Q: What does r2SCAN-L give for a sheet of ordered Zr0.25Ti0.75Se2 (space group No. 166) (2 layers)?
A: The density of electronic states g(E) within roughly 0.2 eV on either side of the Fermi level is 0.155 states/eV per atom.

Q: What does HSE06 give for the (110) surface of YAu8Al2 (space group C2/m) (8.1 Å film)?
A: The density of electronic states g(E) within roughly 0.2 eV on either side of the Fermi level is 0.265 states/eV per atom.

Task: estimate the r2SCAN+rVV10 result for the (010) surface of Ti6MoCo5 (space group Cmmm) (6.3 Å film) (remark: doubtful).
Answer: density of electronic states g(E) within roughly 0.2 eV on either side of the Fermi level 0.663 states/eV per atom

Task: estimate the HSE06 result for Ni2Zr2Ge3(110) (space group No. 63) (7.6 Å film).
Answer: density of electronic states g(E) within roughly 0.2 eV on either side of the Fermi level 0.416 states/eV per atom

Task: estimate the r2SCAN+rVV10 result for VMnRuCo(110) (space group No. 216) (6.2 Å film) (remark: doubtful).
Answer: density of electronic states g(E) within roughly 0.2 eV on either side of the Fermi level 0.813 states/eV per atom, spin polarization around the Fermi energy -28.79 % and maximum site-projected spin moment 3.995 Bohr magnetons

Q: What does PBEsol give for the (001) surface of Ta2W3 (space group P4/mmm) (8.0 Å film)?
A: The density of electronic states g(E) within roughly 0.2 eV on either side of the Fermi level is 1.366 states/eV per atom.

Task: estimate the r2SCAN result for Zr4PtGa(100) (space group No. 97) (10.0 Å film).
Answer: density of electronic states g(E) within roughly 0.2 eV on either side of the Fermi level 1.147 states/eV per atom

Task: estimate the HSE06 result for the (110) surface of TaNbWSi6 (space group Fmm2) (8.0 Å film).
Answer: density of electronic states g(E) within roughly 0.2 eV on either side of the Fermi level 0.310 states/eV per atom

Task: estimate the r2SCAN result for the (110) surface of AgCu5 (space group P4/mmm) (5.6 Å film).
Answer: density of electronic states g(E) within roughly 0.2 eV on either side of the Fermi level 0.373 states/eV per atom

Q: What does LDA give for B2 ScZn(110) (9.3 Å film)?
A: The density of electronic states g(E) within roughly 0.2 eV on either side of the Fermi level is 1.297 states/eV per atom.

Task: estimate the HSE06 result for AgInSn2(110) (space group No. 123) (9.3 Å film).
Answer: density of electronic states g(E) within roughly 0.2 eV on either side of the Fermi level 0.382 states/eV per atom

Q: What does r2SCAN+SOC give for Rh5Pd(101) (space group No. 123) (10.4 Å film)?
A: The density of electronic states g(E) within roughly 0.2 eV on either side of the Fermi level is 1.500 states/eV per atom.

Task: estimate the HSE06 result for CaPdCuGa(11-20) (space group No. 160) (4.3 Å film).
Answer: density of electronic states g(E) within roughly 0.2 eV on either side of the Fermi level 0.225 states/eV per atom

Task: estimate the LDA (VWN) result for MgGdAg(10-10) (space group No. 189) (13.2 Å film) (remark: not the ground state).
Answer: density of electronic states g(E) within roughly 0.2 eV on either side of the Fermi level 1.574 states/eV per atom, spin polarization around the Fermi energy -31.70 % and maximum site-projected spin moment 6.987 Bohr magnetons

Task: estimate the r2SCAN result for Hf2GeN(11-20) (space group No. 194) (6.4 Å film) (remark: doubtful).
Answer: density of electronic states g(E) within roughly 0.2 eV on either side of the Fermi level 0.557 states/eV per atom

Q: What does r2SCAN give for the (11-20) surface of AgZn2Ga (space group R3m) (7.3 Å film)?
A: The density of electronic states g(E) within roughly 0.2 eV on either side of the Fermi level is 0.304 states/eV per atom.

Task: estimate the HISS result for In2Sb2Se3Te3 (space group No. 1).
Answer: density of electronic states g(E) within roughly 0.2 eV on either side of the Fermi level 0.159 states/eV per atom

Q: What does HSE06 give for RhNiP(100) (space group No. 129) (8.7 Å film)?
A: The density of electronic states g(E) within roughly 0.2 eV on either side of the Fermi level is 0.245 states/eV per atom.

Q: What does HSE06 give for CaRh2GaSi (space group I4mm)?
A: The density of electronic states g(E) within roughly 0.2 eV on either side of the Fermi level is 0.321 states/eV per atom.

Q: What does r2SCAN give for Sc3Pd2Zn(110) (space group No. 123) (9.3 Å film)?
A: The density of electronic states g(E) within roughly 0.2 eV on either side of the Fermi level is 0.741 states/eV per atom.

Task: estimate the HISS result for the (110) surface of Ir5CuAl4 (space group P4/mmm) (8.4 Å film).
Answer: density of electronic states g(E) within roughly 0.2 eV on either side of the Fermi level 0.381 states/eV per atom

Q: What does r2SCAN give for the (110) surface of Ir2CoZn (space group P4mm) (7.6 Å film)?
A: The density of electronic states g(E) within roughly 0.2 eV on either side of the Fermi level is 0.830 states/eV per atom, the spin polarization around the Fermi energy is -24.71 % and the maximum site-projected spin moment is 1.941 Bohr magnetons.

Task: estimate the HSE06 result for Ta2NbRu2Cu (space group No. 99).
Answer: density of electronic states g(E) within roughly 0.2 eV on either side of the Fermi level 0.456 states/eV per atom

Task: estimate the r2SCAN result for the (010) surface of Y4CuIn (space group P21/m) (7.0 Å film).
Answer: density of electronic states g(E) within roughly 0.2 eV on either side of the Fermi level 1.113 states/eV per atom